At the r2SCAN+rVV10 level, w-GaN:B with B at 16.7% of cation sites ((0001) film, in-plane biaxial strain -2%, a single quasi-random Ga40B8N48 configuration) (remark: not checked against measurements) shows an open-circuit longitudinal sound velocity along the c axis of 8.51 km/s. At the LDA level, w-Al0.75Sc0.25N:B with B at 4.17% of cation sites (fully relaxed Al34Sc12B2N48 supercell, one special quasi-random structure) shows an open-circuit longitudinal sound velocity along the c axis of 9.10 km/s.